Ni3RhSi2 (Pmc21); optPBE-vdW (remark: doubtful: it includes the strain energy of another functional's geometry); formation energy -0.6 eV/atom
Nb2SrO6 (C2/m); DFT-PBEsol; formation energy -3.0 eV/atom
Ge3Te4 (C2/m); DFT (LDA) (remark: doubtful: it includes the strain energy of another functional's geometry); formation energy 0.0 eV/atom
PtTe5 (Cmmm); r2SCAN+SOC (remark: doubtful: it includes the strain energy of another functional's geometry); formation energy -0.1 eV/atom
MgCdZnSe3 (Imm2); DFT-PBEsol; formation energy -0.8 eV/atom
RhWMoTi3 (I4/mmm); PET-OMat-S (machine-learned potential); formation energy -0.3 eV/atom
SnGe3Te4 (Amm2); vdW-DF; formation energy -0.1 eV/atom
Ta5Hf2C7 (R-3m); r2SCAN-L (remark: doubtful: it includes the strain energy of another functional's geometry); formation energy -0.8 eV/atom
Ta2NbMoSe8 (P-6m2); r2SCAN+rVV10; formation energy -0.9 eV/atom
pyrite-type PbO2 (Pa-3); WC (remark: doubtful: it includes the strain energy of another functional's geometry); formation energy -0.9 eV/atom; vs experimental value: PbO2 (β, P42/mnm): formation enthalpy = -66.12 kcal/mol (298 K)
CrCsTe2 (R-3m); MS0 (remark: doubtful: it includes the strain energy of another functional's geometry); formation energy -0.7 eV/atom
Ir2TaZr5 (P-4m2); DFT-PBEsol; formation energy -0.4 eV/atom
Ru7Ba2O18 (P-1); DFT-PBEsol; formation energy -1.4 eV/atom
Ga2Al3As4Sb (Imm2); PET-MAD-S 1.6 (machine-learned potential); formation energy -0.5 eV/atom
HfZn2O4 (Pbam); DFT (LDA) (remark: doubtful: it includes the strain energy of another functional's geometry); formation energy -2.5 eV/atom
Sc6GeTe5 (C2/m); DFT (r2SCAN); formation energy -1.3 eV/atom